Computed values

1. ordered W0.5Mo0.5Te2 (space group P-6m2), +4.5% biaxial strain in the (0001) plane: WC (remark: doubtful: the gap is so narrow that the bands may be inverted) hole effective mass (harmonic mean over directions) 0.976 m_0